Computed values

| Crystal | Symmetry | Case | Method | Remark | Result |
|---|---|---|---|---|---|
| VSe | P63/mmc | - | GGA-PBE | not the ground state | density of states within about 0.4 eV of the Fermi energy 0.758 states/eV per atom; spin polarization near EF 52.20 %; maximum site-projected spin moment 2.648 μ_B |
| TiB | Pnma | - | DFT-LDA | - | density of states within about 0.4 eV of the Fermi energy 0.546 states/eV per atom |
| Cu2AgPt | Pmm2 | - | GGA-PBEsol | - | density of states within about 0.4 eV of the Fermi energy 0.411 states/eV per atom |
| W2Ta2S3Te3Se2 | P3m1 | - | vdW-DF-cx | - | density of states within about 0.4 eV of the Fermi energy 0.474 states/eV per atom |
| Co3TiHf2Ge2Si | Pm | - | GGA-PBE | - | density of states within about 0.4 eV of the Fermi energy 0.660 states/eV per atom; spin polarization near EF 4.14 % |
| B1 AlAs | - | mercury replacing aluminum, substituted fraction x = 1/16 | optB88-vdW | - | density of states within about 0.4 eV of the Fermi energy 0.409 states/eV per atom |
| Hf5Zr2N7 | Immm | Ta substituting for Hf (site 3 of 3), 10% Ta | GGA-PBE | - | density of states within about 0.4 eV of the Fermi energy 0.317 states/eV per atom |
| TaSiC2 | P3m1 | - | GGA-PBE | - | density of states within about 0.4 eV of the Fermi energy 0.256 states/eV per atom |
| TiRe2 | P63/mmc | - | GGA-PBEsol | - | density of states within about 0.4 eV of the Fermi energy 1.096 states/eV per atom; Hill shear modulus 72.27 GPa; polycrystalline Young's modulus (Hill) 199.5 GPa; C11 381.8 GPa; C12 246.0 GPa; C13 205.3 GPa |
| HgPtMgSi | P6_3mc | silver replacing mercury, substituted fraction x = 1/8 | DFT-LDA | - | density of states within about 0.4 eV of the Fermi energy 0.311 states/eV per atom |
| Y2CO | R-3m | fluorine replacing oxygen, substituted fraction x = 1/7 | DFT-LDA | doubtful: the average over energy may be far from the value at the Fermi level itself, and can even change the other way | density of states within about 0.4 eV of the Fermi energy 0.112 states/eV per atom |
| TiZrS2Se2 | P-3m1 | - | PBE+D3(BJ) | doubtful | density of states within about 0.4 eV of the Fermi energy 0.276 states/eV per atom |
| ordered Mg0.5Zn0.5 | Pmma | - | RPBE | - | density of states within about 0.4 eV of the Fermi energy 0.308 states/eV per atom |
| TiMoS4 | P-6m2 | neutral Ti-on-Mo antisite, 24-atom cell | PBE+D3(BJ) | - | density of states within about 0.4 eV of the Fermi energy 0.454 states/eV per atom |
| 1T-TiSe2 | P-3m1 | neutral lithium in an interstitial position, 27-atom simulation cell | DFT-LDA | - | density of states within about 0.4 eV of the Fermi energy 0.368 states/eV per atom |
| TiN | P6_3/mmc | oxygen replacing nitrogen, substituted fraction x = 1/18 | GGA-PBEsol | - | density of states within about 0.4 eV of the Fermi energy 0.382 states/eV per atom |
| CoFeB2 | Pmn2_1 | - | DFT-LDA | - | density of states within about 0.4 eV of the Fermi energy 0.708 states/eV per atom; spin polarization near EF -50.48 %; maximum site-projected spin moment 1.021 μ_B |
| PbGeCSi | P3m1 | antimony replacing germanium, Sb doping level: 11.1% | GGA-PBE | - | density of states within about 0.4 eV of the Fermi energy 0.211 states/eV per atom |
| LiInO | P4/mmm | neutral indium-site vacancy, 24-atom simulation cell | DFT-LDA | - | density of states within about 0.4 eV of the Fermi energy 0.203 states/eV per atom |
| rock-salt HfN | - | tungsten replacing hafnium, W doping level: 25% | GGA-PBE | - | density of states within about 0.4 eV of the Fermi energy 0.385 states/eV per atom |
| SrGaAl2As | P3m1 | Ge substituting for Ga, 1 in 6 | r2SCAN meta-GGA | - | density of states within about 0.4 eV of the Fermi energy 0.210 states/eV per atom |
| InCu3O2 | R-3m | neutral O vacancy, 24-atom cell | r2SCAN meta-GGA | doubtful: the average over energy may be far from the value at the Fermi level itself, and can even change the other way | density of states within about 0.4 eV of the Fermi energy 0.094 states/eV per atom |
| AlGa3N3As | P3m1 | neutral nitrogen self-interstitial, 48-atom simulation cell | GGA-PBE | - | density of states within about 0.4 eV of the Fermi energy 0.116 states/eV per atom |
| ordered BaGe0.5Si0.5 | Amm2 | neutral germanium on the silicon site, 28-atom simulation cell | GGA-PBEsol | - | density of states within about 0.4 eV of the Fermi energy 0.440 states/eV per atom |